DFT (r2SCAN) predicts that intergranular diffusion of carbon along the Σ5(210)[001] symmetrical tilt boundary of bcc niobium (remark: this method missed its lab check) has a migration barrier of the interstitial C (along [001]) of 1.44 eV and a migration barrier of the interstitial C (along [1-20]) of 2.04 eV.
DFT (PBEsol) gives transgranular (lattice) diffusion of C in fcc Ag (remark: the same calculation in r2SCAN missed its lab check) a migration barrier of the interstitial C of 0.94 eV.
RPBE predicts that C migration along the N-terminated Rh(111)/TiN(111) coincidence interface (coincidence-site match of 16:13 surface cells, θ = 13.9°, TiN strain -0.4%, -0.4%) (remark: the same calculation in r2SCAN missed its lab check; an idealized interface) has a migration barrier of the interstitial C (along [-101]) of 1.11 eV and a migration barrier of the interstitial C (along [1-21]) of 1.11 eV.
DFT (PBEsol) predicts that boundary diffusion of C in fcc Rh along the Σ11 (113)[1-10] symmetric tilt boundary (remark: the same calculation in r2SCAN missed its lab check) has a migration barrier of the interstitial C (along [1-10]) of 1.47 eV and a migration barrier of the interstitial C (along [33-2]) of 1.60 eV.